Relaxed structures from a DFT study of interstitial Pd in Al2SbAs (P-4m2)

They can include metastable forms and reference structures, such as a clean host or a free molecule. Learned potentials proposed many of the starting structures, and made any amorphous part.

A periodic cell (Al48As24PdSb24, charge +1, atomic moments summing to 0.6 μB), relaxed in r2SCAN+rVV10:
97
Lattice="0 8.3578 11.8363 8.3578 -12.5367 0 8.3578 12.5367 0" pbc="T T T"
Sb 12.535 -4.193 -0.001
Sb 0.018 0.018 0.002
Sb 4.16 0.017 0.004
Sb 8.354 0 0.003
Sb 12.543 -0.005 0.004
Pd 2.093 2.093 0.054
Al 8.385 -6.27 1.616
Al 4.152 -2.086 1.619
Al 8.356 -2.098 1.591
Al 12.541 -2.099 1.595
Al 8.364 2.097 1.592
Al 12.534 2.095 1.592
Al 4.157 6.268 1.616
Al 8.361 6.28 1.586
Al 12.537 6.281 1.587
Al 8.387 10.451 1.617
Al 8.361 -10.442 1.684
Al 4.178 2.096 1.684
As 6.273 -6.277 2.941
As 6.261 -2.08 2.946
As 6.268 6.259 2.942
As 6.279 10.457 2.947
As 10.449 -6.273 2.988
As 10.447 -2.081 2.951
As 6.284 2.099 2.974
As 10.448 2.1 2.956
As 14.613 2.098 2.974
As 10.448 6.265 2.95
As 10.448 10.451 2.994
As 2.09 2.094 3.074
Al 6.259 -4.182 4.297
Al 10.451 -4.163 4.32
Al 6.263 -0.001 4.319
Al 10.449 0.008 4.311
Al 14.631 -0.001 4.321
Al 6.272 4.192 4.332
Al 10.448 4.185 4.324
Al 14.624 4.192 4.332
Al 10.449 8.341 4.329
Al 6.277 8.354 4.298
Al 2.091 -0.022 4.385
Al 2.091 4.207 4.39
Sb 8.347 -4.192 5.886
Sb 4.197 -0.001 5.939
Sb 8.356 0.02 5.894
Sb 12.54 0.019 5.898
Sb 4.199 4.18 5.944
Sb 8.362 4.192 5.919
Sb 12.536 4.189 5.921
Sb 16.699 4.182 5.942
Sb 4.194 8.343 5.891
Sb 8.354 8.35 5.908
Sb 12.543 8.348 5.91
Sb 8.343 12.537 5.936
Al 8.334 -2.088 7.445
Al 4.206 10.447 7.449
Al 8.343 -6.256 7.514
Al 4.188 2.087 7.531
Al 8.351 2.097 7.501
Al 12.547 2.096 7.505
Al 4.196 6.278 7.517
Al 8.357 6.276 7.521
Al 12.539 6.274 7.521
Al 8.367 10.437 7.504
Al 12.533 10.436 7.505
Al 8.354 14.625 7.528
As 6.275 -2.091 8.847
As 10.447 -2.089 8.756
As 6.267 10.445 8.848
As 6.281 2.088 8.891
As 10.447 2.102 8.853
As 2.089 6.265 8.855
As 6.27 6.28 8.895
As 10.448 6.269 8.88
As 14.627 6.28 8.894
As 10.448 10.445 8.872
As 6.261 14.625 8.89
As 10.448 14.631 8.879
Al 6.27 -0.024 10.218
Al 10.449 -0.01 10.15
Al 2.09 4.184 10.237
Al 6.271 4.183 10.249
Al 10.448 4.179 10.238
Al 14.625 4.183 10.247
Al 2.09 8.373 10.155
Al 6.27 8.387 10.228
Al 10.448 8.359 10.236
Al 14.623 8.387 10.226
Al 6.271 12.513 10.217
Al 10.451 12.537 10.231
Sb 8.378 -0.014 11.833
Sb 4.177 4.2 11.833
Sb 8.363 4.162 11.835
Sb 4.164 12.524 11.832
Sb 8.353 12.543 11.829
Sb 12.547 12.543 11.832
Sb 8.361 16.736 11.832

A periodic cell (Al24As12PdSb12), relaxed in r2SCAN+rVV10:
49
Lattice="-4.1789 -8.3578 -5.9181 4.1789 -8.3578 5.9181 -8.3578 4.1789 5.9181" pbc="T T T"
As -6.313 -6.248 -2.964
As -2.094 -10.435 -2.921
As -2.134 -6.254 -2.942
Al -2.112 -12.522 -1.58
Al -6.25 -8.357 -1.648
Al -2.097 -8.337 -1.582
Al -6.268 -4.158 -1.62
Al -2.107 -4.161 -1.591
Pd -9.982 -6.251 -0.446
Sb -0.014 -16.682 -0.012
Sb -0.015 -12.528 0.008
Sb -4.192 -8.328 -0.005
Sb 0 -8.344 0.001
Sb -4.192 -4.16 -0.003
Sb -8.324 -4.102 0.001
Al 0.066 -2.093 1.536
Al -0.041 -14.611 1.605
Al -4.209 -10.419 1.58
Al -0.044 -10.432 1.59
Al -8.395 -6.259 1.589
Al -0.048 -6.265 1.604
Al -4.217 -6.247 1.596
Al -4.172 -2.07 1.58
Al -8.417 -2.048 1.622
As -6.306 -10.395 2.922
As -6.278 -2.1 2.916
As -2.056 -2.081 2.904
As -2.125 -10.421 2.952
As 2.038 -10.433 2.963
As -6.302 -6.252 2.952
As -2.133 -6.252 2.964
As 2.039 -6.248 2.972
Al -6.287 -12.454 4.275
Al -6.293 -8.334 4.313
Al -2.116 -8.339 4.322
Al 2.061 -8.343 4.316
Al -6.281 -4.162 4.304
Al -2.104 -4.147 4.298
Al -6.273 -0.045 4.267
Sb -4.207 -8.34 5.916
Sb -0.022 -8.334 5.917
Sb -4.194 -4.154 5.902
Sb -0.029 -4.156 5.918
Sb -8.362 -0.033 5.891
Sb -4.124 -0.041 5.899
Al -4.264 -6.242 7.492
Al -0.039 -6.244 7.506
Al -4.248 -2.088 7.525
As -2.155 -6.244 8.805

A periodic cell (Al48As24PdSb24, charge +1, atomic moments summing to 0.6 μB), relaxed in r2SCAN+rVV10:
97
Lattice="0 8.3578 11.8363 8.3578 -12.5367 0 8.3578 12.5367 0" pbc="T T T"
Sb 8.361 -12.517 0.006
Sb 4.17 -4.156 0.005
Sb 8.361 -4.201 0.009
Sb 12.531 -4.197 0.007
Sb 4.16 0.021 0.005
Sb 8.348 -0.002 0.007
Sb 12.539 0.004 0.007
Sb 8.36 8.378 0.007
Pd 2.074 2.087 0.181
Al 8.384 -6.281 1.622
Al 4.154 -2.083 1.621
Al 8.358 -2.099 1.596
Al 12.54 -2.096 1.593
Al 8.371 2.092 1.599
Al 12.527 2.096 1.597
Al 4.162 6.258 1.614
Al 8.364 6.271 1.589
Al 12.536 6.273 1.589
Al 8.384 10.452 1.622
Al 8.331 -10.445 1.701
Al 4.204 2.095 1.693
As 6.269 -6.28 2.945
As 6.27 6.257 2.946
As 10.452 -6.275 2.988
As 6.261 -2.088 2.95
As 10.448 -2.091 2.955
As 6.295 2.094 2.99
As 10.448 2.098 2.97
As 14.597 2.096 2.994
As 10.448 6.264 2.955
As 6.275 10.449 2.952
As 10.447 10.444 2.995
As 2.089 2.092 3.073
Al 6.257 -4.188 4.305
Al 10.447 -4.171 4.325
Al 6.266 -0.011 4.328
Al 10.446 -0.001 4.313
Al 14.628 -0.012 4.331
Al 6.274 4.193 4.343
Al 10.445 4.186 4.333
Al 14.618 4.194 4.346
Al 6.278 8.348 4.306
Al 10.445 8.338 4.334
Al 2.089 -0.028 4.38
Al 2.09 4.205 4.387
Sb 8.342 -4.196 5.896
Sb 4.191 -0.003 5.94
Sb 8.356 0.013 5.908
Sb 12.534 0.017 5.907
Sb 4.193 4.18 5.948
Sb 8.359 4.185 5.936
Sb 12.528 4.184 5.936
Sb 16.699 4.183 5.948
Sb 4.19 8.341 5.899
Sb 8.352 8.349 5.921
Sb 12.537 8.347 5.918
Sb 8.344 12.534 5.941
Al 8.347 -6.259 7.524
Al 8.335 -2.096 7.456
Al 4.186 2.084 7.534
Al 8.357 2.089 7.517
Al 12.543 2.089 7.518
Al 4.191 6.275 7.525
Al 8.358 6.274 7.53
Al 12.536 6.273 7.528
Al 4.209 10.444 7.455
Al 8.369 10.436 7.512
Al 12.532 10.435 7.511
Al 8.358 14.622 7.532
As 10.45 -2.096 8.762
As 6.272 -2.096 8.854
As 6.277 2.086 8.897
As 10.448 2.085 8.877
As 2.088 6.275 8.874
As 6.268 6.274 8.903
As 10.446 6.269 8.892
As 14.625 6.276 8.9
As 6.268 10.443 8.856
As 10.449 10.439 8.883
As 6.264 14.625 8.896
As 10.449 14.628 8.889
Al 6.263 -0.028 10.222
Al 10.447 -0.04 10.171
Al 2.087 4.185 10.241
Al 10.447 4.172 10.243
Al 2.084 8.39 10.178
Al 6.273 8.383 10.233
Al 10.445 8.356 10.249
Al 14.614 8.381 10.231
Al 6.279 12.512 10.223
Al 10.448 12.531 10.238
Al 6.268 4.178 10.255
Al 14.625 4.18 10.253
Sb 8.367 -0.022 11.834
Sb 4.168 12.515 11.831
Sb 8.354 12.536 11.834
Sb 12.542 12.539 11.83

A periodic cell (Al24As12PdSb12, charge +1, atomic moments summing to 0.5 μB), relaxed in r2SCAN+rVV10 with forces of up to 0.15 eV/Å left:
49
Lattice="-4.1789 -8.3578 -5.9181 4.1789 -8.3578 5.9181 -8.3578 4.1789 5.9181" pbc="T T T"
As -6.171 -6.332 -2.888
Al -2.077 -12.515 -1.685
Al -6.326 -8.445 -1.562
Al -2.084 -8.352 -1.631
Al -6.267 -4.154 -1.568
Al -2.083 -4.165 -1.617
Sb -0.058 -12.517 0.021
Sb -4.183 -8.42 -0.04
Sb -8.367 -4.158 -0.015
Sb -4.165 -4.17 -0.011
Al 0.033 -14.635 1.59
Al 0.045 -10.397 1.589
Al -4.224 -6.296 1.563
Al 0.008 -6.25 1.563
Al -8.354 -6.235 1.569
Al -8.362 -2.081 1.589
Al 0.003 -2.07 1.566
Al -4.218 -2.036 1.553
Al -4.158 -10.439 1.675
Pd -2.728 -12.522 1.84
As -6.285 -6.262 2.947
As -2.117 -6.274 2.879
As -10.44 -6.238 2.913
As -6.275 -2.07 2.933
As -2.121 -2.071 2.88
As -6.283 -10.433 2.953
As -1.979 -10.349 3.026
As -10.432 -2.076 2.956
Al -2.285 -4.176 4.186
Al -6.268 -12.533 4.3
Al -6.321 -8.341 4.309
Al 2.096 -8.333 4.292
Al -6.295 -4.158 4.283
Al -6.29 0.011 4.29
Al -2.156 -8.25 4.365
Sb -0.106 -4.144 5.664
Sb -4.244 -8.342 5.928
Sb -0.006 -8.265 5.882
Sb -8.368 -4.157 5.894
Sb -4.233 -4.165 5.911
Sb -8.363 0.018 5.905
Sb -4.227 0.023 5.915
Al -4.181 -6.25 7.506
Al -4.175 -2.072 7.49
Al 0.024 -6.231 7.586
As -6.26 -2.088 8.839
As -2.091 -6.256 8.857
As -6.247 -6.25 8.88
Sb -4.179 -4.162 11.812

A periodic cell (Al24As12PdSb12), relaxed in r2SCAN+rVV10:
49
Lattice="-4.1789 -8.3578 -5.9181 4.1789 -8.3578 5.9181 -8.3578 4.1789 5.9181" pbc="T T T"
As -6.299 -6.273 -2.943
As -2.095 -6.296 -2.877
Al -2.137 -12.584 -1.664
Al -6.269 -8.368 -1.594
Al -2.099 -8.42 -1.602
Al -6.264 -4.186 -1.587
Al -2.097 -4.186 -1.578
Sb -0.104 -12.476 -0.025
Sb -4.178 -8.355 -0.001
Sb -0.01 -8.351 -0.008
Sb -8.351 -8.348 0.005
Sb -8.334 -4.166 0.028
Sb -4.182 -4.18 0.021
Al -0.064 -14.626 1.608
Al -4.183 -10.45 1.571
Al -0.012 -10.429 1.596
Al -8.347 -6.269 1.604
Al -4.177 -6.272 1.604
Al -0.007 -6.262 1.572
Al -8.284 -2.075 1.628
Al -4.183 -2.081 1.594
Al -0.015 -2.08 1.588
As -6.265 -10.442 2.924
As -10.456 -6.298 2.935
As -2.079 -6.267 2.948
As -2.1 -10.466 2.952
As 2.079 -10.476 2.955
As -6.261 -6.273 2.974
As -6.237 -2.071 3.005
As -2.096 -2.092 2.958
Al -6.258 -12.483 4.349
Al -6.253 -8.363 4.322
Al -2.046 -8.373 4.268
Al 2.081 -8.385 4.305
Al -6.269 -4.186 4.328
Al -2.091 -4.183 4.311
Al -6.262 0.04 4.328
Sb 0.004 -8.357 5.914
Sb 4.157 -8.354 5.914
Sb -4.061 -8.274 5.925
Sb -4.176 -4.175 5.912
Sb -0.003 -4.186 5.907
Sb -8.354 0.013 5.92
Pd -6.257 -9.765 6.442
Al -0.021 -6.264 7.507
Al -4.169 -6.228 7.548
Al -4.178 -2.088 7.494
As -6.273 -2.13 8.844
As -2.082 -6.223 8.904

A periodic cell (Al24As12PdSb12, charge +2), relaxed in HSE06:
49
Lattice="-4.1789 -8.3578 -5.9181 4.1789 -8.3578 5.9181 -8.3578 4.1789 5.9181" pbc="T T T"
As -2.057 -10.433 -2.861
As -6.315 -6.23 -2.916
As -2.07 -6.233 -2.762
Al -2.049 -12.585 -1.588
Al -6.272 -8.332 -1.578
Al -6.272 -4.102 -1.598
Al -2.071 -8.369 -1.485
Al -2.098 -4.11 -1.467
Sb -4.145 -12.536 -0.024
Sb -8.386 -8.298 -0.029
Sb -4.196 -8.324 0.016
Sb -8.446 -4.103 -0.048
Sb -4.228 -4.146 0.049
Sb 0.016 -4.127 0.072
Al -4.144 -10.44 1.526
Al -0.005 -6.255 1.64
Al -8.426 -6.228 1.608
Al -4.182 -6.249 1.6
Al -4.168 -2.052 1.607
Al 0.092 -10.43 1.667
Al 0.055 -2.055 1.698
Al -8.381 -2.05 1.74
Al 0.018 -14.593 1.792
As -6.281 -10.451 2.802
As -2.065 -10.444 2.906
As -6.307 -6.208 2.9
As -2.106 -6.271 2.977
As -6.259 -2.059 2.978
As -2.08 -2.049 2.971
As 2.132 -10.416 3.06
Al -6.296 -8.346 4.148
Al -6.3 -12.539 4.157
Al -2.066 -8.39 4.294
Al -6.28 -4.162 4.311
Al -2.057 -4.168 4.304
Al -6.307 0.028 4.328
Al 2.113 -8.278 4.354
Sb -4.254 -8.374 5.843
Sb -8.271 -12.474 5.944
Sb -8.271 -8.38 5.934
Sb 0.006 -8.346 5.919
Sb -4.172 -4.207 5.866
Pd -6.262 -10.419 5.997
Sb -8.313 -4.177 5.964
Al -4.218 -2.082 7.428
Al -4.238 -6.267 7.516
Al -0.006 -6.253 7.485
As -2.118 -6.304 8.811
As -6.24 -2.082 8.859

A periodic cell (Al24As12PdSb12, charge +1, net moment 1 μB), relaxed in HSE06:
49
Lattice="-4.1789 -8.3578 -5.9181 4.1789 -8.3578 5.9181 -8.3578 4.1789 5.9181" pbc="T T T"
As -2.069 -10.431 -2.897
As -6.298 -6.237 -2.925
As -2.071 -6.238 -2.817
Al -2.064 -12.561 -1.593
Al -6.272 -8.335 -1.582
Al -6.273 -4.123 -1.595
Al -2.072 -8.362 -1.52
Al -2.091 -4.125 -1.505
Sb -4.157 -12.53 -0.016
Sb -8.375 -8.312 -0.014
Sb -4.188 -8.329 0.011
Sb -12.504 -4.146 0.029
Sb -8.398 -4.132 -0.012
Sb -4.211 -4.149 0.035
Sb 0.013 -4.14 0.054
Al -4.152 -10.436 1.547
Al 0.058 -10.43 1.64
Al -0.002 -6.253 1.618
Al -8.4 -6.239 1.601
Al -4.183 -6.249 1.6
Al -4.176 -2.058 1.606
Al 0.01 -14.601 1.721
Al -8.363 -2.054 1.685
Al 0.034 -2.064 1.659
As -6.276 -10.443 2.845
As -2.075 -10.435 2.932
As -6.292 -6.232 2.929
As 2.116 -10.423 3.023
As -2.096 -6.259 2.968
As -6.259 -2.062 2.984
As -2.085 -2.058 2.971
Al -6.29 -12.52 4.232
Al -6.277 -8.353 4.224
Al -2.075 -8.364 4.305
Al 2.1 -8.304 4.342
Al -6.275 -4.167 4.32
Al -2.072 -4.164 4.313
Al -6.291 0.031 4.331
Sb -8.317 -8.356 5.937
Sb -4.202 -8.348 5.89
Sb 0.001 -8.341 5.923
Sb -4.175 -4.183 5.888
Pd -6.269 -10.423 5.986
Sb -8.327 -4.173 5.956
Al -4.208 -2.075 7.449
Al -4.213 -6.25 7.514
Al -0.006 -6.249 7.498
As -2.108 -6.273 8.845
As -6.25 -2.08 8.866

A periodic cell (Al24As12PdSb12), relaxed in HSE06:
49
Lattice="-4.1789 -8.3578 -5.9181 4.1789 -8.3578 5.9181 -8.3578 4.1789 5.9181" pbc="T T T"
As -6.295 -6.273 -2.94
As -2.088 -6.236 -2.886
Al -2.104 -12.51 -1.619
Al -6.268 -8.366 -1.587
Al -2.092 -8.347 -1.591
Al -6.227 -4.149 -1.64
Al -2.095 -4.115 -1.596
Sb -0.03 -12.543 -0.01
Sb -8.349 -8.371 0.014
Sb -4.177 -8.36 0.001
Sb -8.239 -4.246 0.015
Sb -4.174 -4.181 0.004
Sb -0.115 -0.068 -0.026
Al -0.075 -14.634 1.6
Al -4.189 -10.451 1.577
Al -0.013 -10.45 1.566
Al -8.332 -6.302 1.624
Al -4.188 -6.277 1.595
Al -0.016 -6.269 1.566
Al -8.285 -2.096 1.632
Al -4.167 -2.091 1.587
Al -0.009 -2.111 1.597
As -6.264 -10.474 2.945
As -2.094 -10.428 2.938
As 2.072 -10.421 2.933
As -2.089 -6.263 2.948
As -10.449 -6.242 2.944
As -6.252 -6.314 2.997
As -6.223 -2.106 2.997
As -2.088 -2.096 2.968
Al -6.259 -12.549 4.342
Al -2.092 -8.344 4.313
Al 2.032 -8.313 4.256
Al -6.252 -4.212 4.334
Al -2.089 -4.183 4.322
Al -6.255 -0.006 4.34
Al -6.252 -8.421 4.362
Sb -4.144 -8.367 5.947
Sb -0.009 -8.355 5.912
Sb -8.354 -4.184 5.908
Sb -4.166 -4.197 5.928
Sb 0.002 -4.185 5.914
Sb -8.361 -0.003 5.907
Pd -6.274 -11.142 6.453
Al -4.171 -6.27 7.526
Al -0.013 -6.271 7.509
Al -4.175 -2.103 7.502
As -6.28 -2.053 8.842
As -2.083 -6.278 8.898

A periodic cell (Al24As12PdSb12, charge +4), relaxed in HSE06:
49
Lattice="-4.1789 -8.3578 -5.9181 4.1789 -8.3578 5.9181 -8.3578 4.1789 5.9181" pbc="T T T"
As -2.069 -10.488 -2.897
As -6.308 -6.256 -2.899
Al -2.112 -12.606 -1.588
Al -6.274 -8.357 -1.564
Al -2.1 -8.414 -1.574
Al -6.262 -4.106 -1.638
Al -2.105 -4.128 -1.605
Sb -4.182 -12.548 0.027
Sb -8.354 -8.353 0.024
Sb -4.178 -8.343 0.004
Sb -12.489 -4.191 -0.008
Sb -4.189 -4.153 -0.029
Sb -0.007 -4.167 0.002
Sb -8.397 -4.134 -0.039
Al -4.155 -10.419 1.588
Al 0.067 -10.426 1.61
Al -8.417 -6.26 1.621
Al -0.045 -6.279 1.614
Al -4.174 -6.24 1.569
Al -4.117 -2.074 1.594
Al -0.058 -14.649 1.718
Al -8.264 -2.069 1.683
Al 0.045 -2.126 1.681
As -2.053 -10.445 2.895
As -6.286 -6.201 2.872
As -6.282 -10.466 2.954
As -2.123 -6.265 2.959
As 2.048 -6.279 2.951
As -10.398 -2.093 2.978
As -6.18 -2.077 2.962
As -2.063 -2.057 2.967
Al -6.286 -12.644 4.214
Al -6.308 -8.269 4.193
Al -2.076 -8.397 4.276
Al 2.085 -8.324 4.324
Al -6.26 -4.177 4.299
Al -2.074 -4.181 4.302
Al -6.273 -0.03 4.345
Sb -4.236 -8.35 5.836
Pd -6.265 -10.448 5.949
Sb -8.317 -8.401 5.921
Sb -0.005 -8.339 5.89
Sb -8.328 -4.165 5.892
Sb -4.157 -4.197 5.907
Al -4.21 -6.279 7.535
Al -0.002 -6.283 7.523
Al -4.253 -2.112 7.531
As -2.093 -6.357 8.839
As -6.244 -6.239 8.905

A periodic cell (Al24As12PdSb12, charge +2), relaxed in DD-RSH-CAM:
49
Lattice="-4.1789 -8.3578 -5.9181 4.1789 -8.3578 5.9181 -8.3578 4.1789 5.9181" pbc="T T T"
As -2.057 -10.433 -2.861
As -6.316 -6.229 -2.916
As -2.07 -6.233 -2.764
Al -2.049 -12.583 -1.587
Al -6.272 -8.332 -1.579
Al -6.273 -4.103 -1.597
Al -2.071 -8.369 -1.486
Al -2.098 -4.111 -1.469
Sb -4.146 -12.535 -0.023
Sb -8.386 -8.298 -0.029
Sb -4.197 -8.324 0.016
Sb -8.445 -4.103 -0.049
Sb -4.228 -4.145 0.049
Sb 0.017 -4.127 0.071
Al -4.144 -10.44 1.528
Al -0.004 -6.255 1.643
Al -8.426 -6.225 1.608
Al -4.182 -6.249 1.601
Al -4.167 -2.052 1.608
Al 0.091 -10.431 1.669
Al 0.054 -2.053 1.699
Al -8.38 -2.049 1.737
Al 0.016 -14.594 1.791
As -6.28 -10.45 2.806
As -2.066 -10.444 2.908
As -6.307 -6.206 2.899
As -2.105 -6.271 2.977
As -6.258 -2.059 2.976
As -2.081 -2.05 2.972
As 2.132 -10.416 3.06
Al -6.296 -8.343 4.148
Al -6.301 -12.543 4.158
Al -2.066 -8.389 4.295
Al -6.279 -4.161 4.309
Al -2.057 -4.168 4.303
Al -6.306 0.027 4.326
Al 2.114 -8.28 4.356
Sb -4.252 -8.374 5.842
Sb -8.273 -12.475 5.944
Sb -8.272 -8.379 5.933
Sb 0.006 -8.347 5.919
Sb -4.172 -4.207 5.865
Pd -6.262 -10.419 5.996
Sb -8.312 -4.177 5.964
Al -4.218 -2.083 7.431
Al -4.237 -6.27 7.517
Al -0.006 -6.253 7.485
As -2.118 -6.306 8.81
As -6.24 -2.082 8.862

A periodic cell (Al24As12PdSb12, charge +1, net moment 1 μB), relaxed in DD-RSH-CAM:
49
Lattice="-4.1789 -8.3578 -5.9181 4.1789 -8.3578 5.9181 -8.3578 4.1789 5.9181" pbc="T T T"
As -2.069 -10.432 -2.898
As -6.3 -6.237 -2.924
As -2.072 -6.239 -2.82
Al -2.063 -12.56 -1.593
Al -6.273 -8.335 -1.582
Al -6.274 -4.123 -1.595
Al -2.071 -8.362 -1.522
Al -2.091 -4.126 -1.507
Sb -4.157 -12.53 -0.015
Sb -8.374 -8.313 -0.013
Sb -4.188 -8.329 0.011
Sb -12.505 -4.147 0.03
Sb -8.398 -4.133 -0.012
Sb -4.211 -4.149 0.034
Sb 0.013 -4.141 0.054
Al -4.152 -10.436 1.549
Al 0.057 -10.43 1.64
Al -0.001 -6.254 1.619
Al -8.4 -6.239 1.6
Al -4.182 -6.249 1.6
Al -4.175 -2.058 1.607
Al 0.007 -14.601 1.721
Al -8.361 -2.054 1.684
Al 0.033 -2.063 1.659
As -6.276 -10.443 2.849
As -2.075 -10.435 2.933
As -6.292 -6.229 2.927
As 2.116 -10.423 3.022
As -2.096 -6.259 2.968
As -6.258 -2.062 2.984
As -2.084 -2.059 2.971
Al -6.29 -12.525 4.231
Al -6.278 -8.347 4.222
Al -2.075 -8.363 4.305
Al 2.101 -8.305 4.342
Al -6.275 -4.166 4.32
Al -2.072 -4.164 4.312
Al -6.291 0.03 4.331
Sb -8.317 -8.355 5.938
Sb -4.202 -8.348 5.89
Sb 0.002 -8.341 5.923
Sb -4.174 -4.183 5.889
Pd -6.27 -10.423 5.984
Sb -8.327 -4.172 5.957
Al -4.214 -6.25 7.513
Al -0.006 -6.249 7.498
Al -4.207 -2.075 7.451
As -2.108 -6.276 8.843
As -6.25 -2.08 8.868

A periodic cell (Al24As12PdSb12), relaxed in DD-RSH-CAM:
49
Lattice="-4.1789 -8.3578 -5.9181 4.1789 -8.3578 5.9181 -8.3578 4.1789 5.9181" pbc="T T T"
As -6.294 -6.273 -2.941
As -2.088 -6.234 -2.888
Al -2.103 -12.509 -1.621
Al -6.268 -8.366 -1.588
Al -2.092 -8.344 -1.592
Al -6.226 -4.151 -1.64
Al -2.095 -4.116 -1.595
Sb -0.03 -12.544 -0.009
Sb -8.348 -8.371 0.015
Sb -4.177 -8.36 0.002
Sb -8.24 -4.244 0.013
Sb -4.174 -4.18 0.006
Al -0.073 -14.636 1.601
Al -4.189 -10.452 1.579
Al -0.013 -10.451 1.567
Al -8.332 -6.3 1.624
Al -4.188 -6.276 1.596
Al -0.016 -6.269 1.567
Al -8.287 -2.098 1.633
Al -4.167 -2.09 1.588
Al -0.009 -2.11 1.596
As -6.264 -10.476 2.949
As -2.095 -10.429 2.939
As 2.071 -10.423 2.933
As -2.089 -6.263 2.949
As -10.449 -6.241 2.945
As -6.252 -6.312 2.995
As -6.223 -2.106 2.997
As -2.087 -2.095 2.968
Al -6.259 -12.552 4.344
Al -2.093 -8.345 4.312
Al 2.031 -8.315 4.256
Al -6.252 -4.211 4.333
Al -2.089 -4.183 4.321
Al -6.254 -0.006 4.34
Al -6.252 -8.418 4.359
Sb -4.146 -8.369 5.947
Sb -0.01 -8.355 5.912
Sb 4.064 -8.423 5.89
Sb -8.354 -4.185 5.908
Sb -4.166 -4.197 5.928
Sb 0.003 -4.185 5.914
Sb -8.36 -0.003 5.908
Pd -6.274 -11.138 6.449
Al -4.171 -6.271 7.527
Al -0.013 -6.271 7.51
Al -4.174 -2.104 7.504
As -6.28 -2.054 8.843
As -2.084 -6.279 8.898

A periodic cell (Al24As12PdSb12, charge +4), relaxed in DD-RSH-CAM:
49
Lattice="-4.1789 -8.3578 -5.9181 4.1789 -8.3578 5.9181 -8.3578 4.1789 5.9181" pbc="T T T"
As -2.068 -10.487 -2.895
As -6.301 -6.253 -2.9
Al -2.103 -12.606 -1.589
Al -6.275 -8.352 -1.566
Al -2.097 -8.411 -1.575
Al -6.271 -4.105 -1.637
Al -2.101 -4.133 -1.605
Sb -8.355 -8.35 0.023
Sb -4.175 -8.346 0.002
Sb -12.489 -4.191 -0.008
Sb -0.004 -4.164 0.005
Sb -8.402 -4.129 -0.037
Sb -4.19 -4.15 -0.033
Al -4.161 -10.417 1.592
Al 0.065 -10.434 1.609
Al -8.418 -6.254 1.62
Al -0.044 -6.279 1.616
Al -4.177 -6.24 1.575
Al -4.118 -2.073 1.604
Al -0.046 -14.651 1.723
Al -8.273 -2.065 1.687
Al 0.048 -2.119 1.681
As -6.286 -10.469 2.939
As -2.054 -10.445 2.894
As -6.288 -6.206 2.873
As -2.123 -6.264 2.959
As 2.049 -6.28 2.95
As -10.395 -2.095 2.994
As -6.184 -2.076 2.963
As -2.059 -2.054 2.968
Al -6.29 -12.634 4.211
Al -6.305 -8.281 4.187
Al -2.086 -8.397 4.276
Al 2.093 -8.329 4.322
Al -6.261 -4.18 4.293
Al -2.079 -4.179 4.299
Al -6.274 -0.028 4.342
Sb -4.237 -8.352 5.838
Pd -6.264 -10.449 5.95
Sb -8.312 -8.407 5.921
Sb -0.006 -8.335 5.881
Sb -8.325 -4.167 5.895
Sb -4.161 -4.199 5.907
Sb -0.001 -4.191 5.939
Al -4.211 -6.285 7.534
Al -0.001 -6.284 7.534
Al -4.251 -2.113 7.528
As -2.095 -6.352 8.841
As -6.245 -6.243 8.905

A periodic cell (Al24As12PdSb12, charge +4, net moment 2 μB), relaxed in DD-RSH-CAM:
49
Lattice="-4.1789 -8.3578 -5.9181 4.1789 -8.3578 5.9181 -8.3578 4.1789 5.9181" pbc="T T T"
As -2.074 -10.487 -2.911
As -6.32 -6.257 -2.906
As -2.078 -6.273 -2.927
Al -2.072 -12.605 -1.607
Al -6.293 -8.365 -1.582
Al -2.069 -8.419 -1.583
Al -6.282 -4.116 -1.623
Al -2.083 -4.135 -1.597
Sb -8.362 -8.347 0.007
Sb -4.186 -8.333 -0.034
Sb -12.475 -4.173 -0.013
Sb -4.196 -4.169 -0.037
Sb -0.012 -4.165 0.006
Sb -8.408 -4.142 -0.043
Al -4.146 -10.45 1.629
Al 0.077 -10.428 1.619
Al -8.415 -6.259 1.611
Al -4.173 -6.252 1.634
Al -0.029 -6.272 1.606
Al -4.14 -2.081 1.634
Al -0.063 -14.637 1.712
Al -8.287 -2.084 1.694
Al 0.041 -2.108 1.662
As -6.281 -10.431 2.946
As -2.046 -10.449 2.908
As 2.069 -6.279 2.936
As -6.296 -6.184 2.894
As 2.116 -10.419 3
As -2.102 -6.279 2.973
As -6.212 -2.08 2.981
As -2.066 -2.072 2.964
Al -6.276 -12.632 4.198
Al -6.297 -8.256 4.203
Al -2.094 -8.397 4.282
Al 2.111 -8.31 4.312
Al -6.254 -4.163 4.333
Al -2.08 -4.183 4.3
Al -6.278 -0.013 4.351
Sb -8.313 -8.385 5.913
Sb -4.24 -8.375 5.854
Sb 0.001 -8.365 5.869
Sb -8.34 -4.178 5.904
Sb -4.151 -4.205 5.902
Sb 0.013 -4.183 5.892
Pd -6.269 -10.448 5.952
Al -4.219 -6.279 7.524
Al -0.005 -6.283 7.535
Al -4.231 -2.105 7.507
As -2.107 -6.352 8.82
